Formula, Case, Theory, Remark, Result
gaseous PdF2, name: palladium difluoride, B2GP-PLYP-D3(BJ)//ωB97X-D3(BJ), not checked against measurements, E(neutral) − E(anion) at the anion's equilibrium geometry 4.04 eV
gaseous InMe3(NH3), name: amminetrimethylindium, CCSD(T)//ωB97X-D3(BJ), not checked against measurements; the ion is at best metastable, vertical detachment energy of the anion (weakly bound fragments) 1.17 eV
gaseous Mo(NtBu)(OH)2, name: (tert-butylimido)dihydroxomolybdenum, PBE0-D3(BJ)//ωB97X-D3(BJ), not checked against measurements, E(neutral) − E(anion) at the anion's equilibrium geometry 0.95 eV
gaseous FeOCl2, name: dichlorooxoiron, B2GP-PLYP-D3(BJ)//ωB97X-D3(BJ), not checked against measurements, E(neutral) − E(anion) at the anion's equilibrium geometry 4.66 eV
gaseous FeF(CO)2, name: dicarbonylfluoroiron, CCSD(T)//ωB97X-D3(BJ), not checked against measurements, E(neutral) − E(anion) at the anion's equilibrium geometry 2.41 eV
gaseous GeMe3(OCH2CF3), "name: trimethyl(2,2,2-trifluoroethoxy)germane", r2SCAN-D4//ωB97X-D3(BJ), not checked against measurements; the ion is at best metastable, E(neutral) − E(anion) at the anion's equilibrium geometry 1.46 eV
gaseous HfCl(NH2), name: amidochlorohafnium, B2GP-PLYP-D3(BJ)//ωB97X-D3(BJ), not checked against measurements, E(neutral) − E(anion) at the anion's equilibrium geometry 0.85 eV
gaseous As(NH2), name: amidoarsenic, B2GP-PLYP-D3(BJ)//ωB97X-D3(BJ), not checked against measurements, E(neutral) − E(anion) at the anion's equilibrium geometry 0.67 eV
gaseous IrHF, name: fluorohydridoiridium, CCSD(T)//ωB97X-D3(BJ), not checked against measurements, E(neutral) − E(anion) at the anion's equilibrium geometry 2.82 eV
gaseous CoF2Cl, name: chlorodifluorocobalt, r2SCAN-D4//ωB97X-D3(BJ), "not checked against measurements; not a one-electron transition, so may not be a spectrum's first strong band", E(neutral) − E(anion) at the anion's equilibrium geometry 3.87 eV
gaseous NiI, name: nickel monoiodide, B2GP-PLYP-D3(BJ)//ωB97X-D3(BJ), "not checked against measurements; the double hybrid and the other functionals disagree; a ground state's spin is unsure; an electronic state is unsure; probably a little low, as the bonds to iodine come out too short", E(neutral) − E(anion) at the anion's equilibrium geometry 0.61 eV
gaseous MoO(acac), name: (acetylacetonato)oxomolybdenum, PBE0-D3(BJ)//ωB97X-D3(BJ), not checked against measurements, E(neutral) − E(anion) at the anion's equilibrium geometry 1.02 eV
gaseous BCl2(NH2), name: aminodichloroborane, PBE0-D3(BJ)//ωB97X-D3(BJ), not checked against measurements; the ion is at best metastable, E(neutral) − E(anion) at the anion's equilibrium geometry 0.80 eV
gaseous MnMe, name: methylmanganese, ωB97M-V//ωB97X-D3(BJ), not checked against measurements, E(neutral) − E(anion) at the anion's equilibrium geometry 0.97 eV
gaseous YCp, name: (cyclopentadienyl)yttrium, PBE0-D3(BJ)//ωB97X-D3(BJ), not checked against measurements, E(neutral) − E(anion) at the anion's equilibrium geometry 0.58 eV
gaseous Ti(NH2)(NMe2), name: amido(dimethylamido)titanium, CCSD(T)//ωB97X-D3(BJ), not checked against measurements; spin-contaminated, E(neutral) − E(anion) at the anion's equilibrium geometry 0.50 eV